Calculated properties

Q: What does PBEsol on r2SCAN geometries give for Ag migration by the interstitial mechanism in Ta4N3 (I4/mmm) (vacancy-ordered rock-salt structure) (remark: not checked against measurements)?
A: The Em in the (001) plane is 4.26 eV, the upper bound on the barrier to 3D long-range migration, Em is 5.01 eV and the formation energy of the highest transition state for Ag migration, referenced to bulk Ag is 10.72 eV.

Q: What does r2SCAN give for iodine trapped by the aluminum vacancy in TiAl₃ (I4/mmm, tetragonal) (symmetry-distinct Al site of lowest energy, 4 I–Ti and 8 I–Al contacts) (remark: rough, from a coarse k-mesh)?
A: The V_rel is 8.2 Å^3.

Task: estimate the PBEsol result for a single nickel adatom at an A-type step, with its square microfacet, on Rh(111) (remark: the same calculation in r2SCAN+rVV10 missed its lab check on barriers).
Answer: upper-terrace diffusion barrier (hopping) 0.149 eV, hop barrier for an adatom attached at the step's foot, moving along the step 0.671 eV, downhill hopping barrier across the step, from the upper edge 0.553 eV, Ehrlich-Schwoebel (ES) barrier, hopping mechanism, as descent saddle minus terrace saddle 0.448 eV, push-out barrier for step descent, from the upper edge 0.624 eV and additional step-edge barrier for exchange descent, taken as descent saddle energy minus terrace saddle energy 0.519 eV

Q: What does rev-vdW-DF2//r2SCAN+rVV10 give for the reaction WF6 → WF5* + F* (dissociative adsorption) on bare HfO₂(-111) slab of the monoclinic polymorph (A = 1.31 nm² per surface cell) (remark: not checked against measurements)?
A: The ΔE_ads before reaction (negative if bound) is -2.11 eV, the energy of reaction, from isolated reactants to product is -2.22 eV and the reaction energy at the most stable site found, from separated reactants to product is -2.23 eV.

Task: estimate the r2SCAN ΔSCF on HSE06 geometries result for an O atom (bonded to 1 Ga at 1.85 Å, 1 Zn at 2.01 Å and 1 In at 2.13 Å; 3.1 Å from the defect's centre; 4.5 Å into the amorphous InGaZnO4 from the interface) at an O vacancy with added F (charge +1; 1.9 Å into the amorphous InGaZnO4 from the interface) in a stack of amorphous InGaZnO₄ capped with amorphous SiO₂ (model no. 2) (remark: atoms' shifts narrowly missed their lab check; one small model of the interface).
Answer: O 1s binding energy shift with respect to the same atom without the defect 0.54 eV

Task: estimate the r2SCAN result for vacancy-mediated migration of Ca in TaB₂ (P6/mmm, hexagonal) (replacing tantalum, with a tantalum-site vacancy as its partner) (remark: not checked against measurements; the ideal crystal is unstable in this method).
Answer: Eb(solute–vacancy), with Eb > 0 for attraction 0.01 eV

Task: estimate the ωB97M-V/SMD//B3LYP-D4 with no outer waters result for the aqueous conversion of [Y(H2PO4)2(H2O)6]⁺ (square antiprismatic, singlet, ligand bound by 2 phosphoryl O, protonated at phosphoryl O ×4) to [Y(H2PO4)2(H2O)5]⁺ (dodecahedral, singlet, ligand bound by 2 phosphoryl O and 1 phosphoryl OH, protonated at coordinated phosphoryl O and phosphoryl O ×3) (balanced by liquid water; ligand, in any protonation state: phosphate) (remark: not checked against measurements).
Answer: ΔG⦵ at 25 °C 14.1 kJ mol⁻¹

Q: What does DLPNO-CCSD(T)/CBS//B3LYP-D4 plus ωB97M-V/SMD solvation give for the aqueous cleavage of the Si-Si bond of SiF3-SiH3 (a cluster model of silicon) by NH2O⁻ (3 further explicit waters, etchant at 1 mol/L, associative path) (remark: this method missed its lab check; the change with temperature is unreliable)?
A: The log10(k_Eyring/s⁻¹) per bond at 80 °C with 1 mol/L etchant is 5.0.

Task: estimate the HSE06 result for In on Ga's site next to interstitial F in wurtzite GaN (P63mc) (charge 0, spin 1/2, about C1 symmetry, nucleus: N with 4 Ga at 1.93 to 1.95 Å, 2.77 Å from the atom with the most spin) (remark: this charge is never the stable one).
Answer: ¹⁴N isotropic hyperfine coupling constant 8.85 MHz, dipolar hyperfine coupling T of ¹⁴N (A∥ = A_iso + 2T) 2.59 MHz, ¹⁴N quadrupole coupling constant e²qQ/h -0.37 MHz, quadrupolar asymmetry parameter ηQ 0.22, ∫(ρ↑ − ρ↓) dV over the atom's Voronoi cell 0.046 electrons and s contribution to the site's PAW-sphere spin magnetisation 0.004 electrons

Q: What does r2SCAN ΔSCF on HSE06 geometries give for an O atom (bonded to 4 Hf at 2.10 to 2.17 Å; 3.4 Å from the defect's centre; 5.7 Å into the amorphous HfO2 from the interface) at interstitial H (charge +1; 5.6 Å into the amorphous HfO2 from the interface) in a stack of amorphous HfO2 on amorphous In3GaZn2O8 (remark: atoms' shifts narrowly missed their lab check; one small model of the interface)?
A: The O 1s binding energy shift with respect to the same atom without the defect is 0.37 eV.

Q: What does rev-vdW-DF2 give for Zr(CH₃)F₃(ads) → ZrF₃(ads) + CH₃(ads) on Al-terminated ZrAl3-type ZrAl₃(110) (remark: this method puts whole depositions too far uphill)?
A: The surface reaction energy ΔE, each adsorbate in its own cell is 0.60 eV.

Q: What does HSE06-D3//r2SCAN+rVV10 give for Cl2 adsorbed on fluorinated monoclinic ZrO2(-111), with 18.0 F per nm² (coverage 0.75 per nm², intact) (remark: not checked against measurements; the surface is metastable, as it has a lower form)?
A: The adsorption energy, defined as E(adsorbate/surface) − E(surface) − E(free adsorbate) is -0.38 eV.

Q: What does r2SCAN give for a C dangling bond (backed by three Si, a C adatom on the hollow site) with added H near the interface of SiO2 on the polar faces of 4H-SiC (model 3) (0.4 Å inside the amorphous SiO₂ layer from interface 1, which it forms with the Si face ((0001)) of 4H-SiC) (remark: one site in one model; a lower structure may be missing; the same calculation in HSE06 missed its lab check)?
A: The dissociation energy for release of a free H atom, defect charge q = 0 in both initial and final states is 4.67 eV, the dissociation energy for release of a free H atom, defect charge q = -1 in both initial and final states is 3.41 eV, the H binding energy Eb (vs. free atom, positive = bound, EF at the 4H-SiC VBM) is 4.67 eV, the binding energy relative to an isolated H atom with the Fermi level at midgap of 4H-SiC (positive = bound) is 4.67 eV and the H binding energy Eb (free-atom reference, positive if bound, EF at the 4H-SiC CBM) is 3.78 eV.

Q: What does PBEsol ΔSCF on r2SCAN+rVV10 geometries give for a C atom (bonded to H, O and 2 C) of intact adsorbed iPrOH on Cu(100) (clean surface) (at a coverage of 0.99/nm²)?
A: The C 1s binding energy (referenced to the Fermi level, calibrated to one measured line) is 286.76 eV.

Q: What does r2SCAN give for an O atom (of a hydroxyl; neighbours Ga at 1.88 Å (which has 5 O), In at 2.16 Å (6 O), In at 2.63 Å (6 O); H at 0.991 Å; 0.99 Å from the defect) at interstitial H (charge -1; as a hydroxyl; nearest metals Ga at 2.3 Å, Ga at 2.4 Å, In at 2.8 Å, In at 3.0 Å and In at 3.1 Å) in amorphous oxide of In and Ga in the atomic ratio 3:1 (remark: not checked against measurements; a learned potential made the glass; it may ionize in a larger cell; metals trap two of the electrons, and in HSE06 such forms are almost never as stable as charge +1; without the cell's charged background, about 0.2 eV higher per unit of positive charge; with the core hole its sign may differ)?
A: The O 1s binding energy shift without final-state effects, relative to the O average in the defect-free film is 0.23 eV and the initial-state O 1s core-level binding energy shift relative to the same atom in the defect-free structure is 0.38 eV.

Q: What does r2SCAN+rVV10 give for the band of the C-H stretch of CH3 bonded to N (mixed with the antisymmetric C-H stretch of CH3 bonded to N; the 2nd highest in wavenumber of 4 such; 2 modes per cell) at the reacting site after the step Hf(NMe2)4 → Hf(NMe2)3* + NMe2* on Ru(0001), with a quarter layer of O in hcp hollows (2×2) (1.0 nm² cell) (remark: such values missed their lab check in r2SCAN+rVV10; the product may have lower forms)?
A: The intensity-weighted band center in the harmonic approximation is 2948 cm⁻¹, the anharmonic wavenumber estimated from a Morse potential is 2819 cm⁻¹ and the harmonic band position after H → D exchange is 2164 cm⁻¹.